First-principles data

Tricarbonyl(trimethylenemethane)ruthenium adsorbed on a full inhibitor layer of isopropanol (bound by iPrOH → C3H7O* + ½ H2; 3.4 per nm²), less one molecule per cell, on bare Cu(111) (1.48 nm² cell) was studied in r²SCAN+rVV10 (remark: not checked against measurements; it binds more strongly between the inhibitors; the inhibitors move aside, over an unknown barrier), where its molecular adsorption energy (negative if bound) equals -0.36 eV.
The reaction C8H18O3P* + H2O → OctPO3H2 + OH* at a full inhibitor layer of octylphosphonic acid (bound by OctPO3H2 → PC8H18O3* + ½ H2; 5.7 per nm²) on clean Ru(0001) surface (in-plane cell area 1.57 nm²) was studied in r²SCAN+rVV10 (remark: this method missed its lab check on layers' densities and losses; a higher saddle may lie on the way; other bonds change too), where its saddle-point energy relative to the isolated reactants equals 2.69 eV.
Within r²SCAN+rVV10, the reaction O-H* + MoCl5 → O-MoCl4* + HCl at a full inhibitor layer of (dimethylamino)dimethyl(octyl)silane (bound by SiMe2(nOct)(NMe2) + H* → SiC10H23* + C2H7N; 2.8 per nm²), less one molecule per cell, on amorphous SiO2 with 4.1×10¹⁴ OH/cm² (in-plane cell area 1.45 nm²) (remark: not checked against measurements; one patch of a glass that a learned potential made; the reference layer relaxed to a lower form; the slab has a lower form) is found to have a saddle-point energy relative to the isolated reactants of -0.07 eV, an activation barrier from the adsorbed state of 0.59 eV, a shift of the transition-state energy by the inhibitor, inhibited less uninhibited surface, each at its best site of 0.34 eV, a reaction energy with the products still adsorbed, referenced to the separated reactants of -0.09 eV and a ΔE, separated reactants → separated products of -0.06 eV.
Within HSE06-D3(BJ)//r²SCAN+rVV10, the reaction Si3H8 → SiH(SiH3)2* + H* (with one of the surface's OH pulled off it and onto the Si in the product's settled form, so that the unit has no bond to the surface) on amorphous Al2O3 with 7.2 OH per nm² (1.11 nm² cell) (remark: not checked against measurements; a product has no bond to the surface, and might desorb; one patch of a glass that a learned potential made; the slab has a lower form) is found to have a reaction energy to the adsorbed products relative to the separated reactants (annealed surface) of -0.29 eV.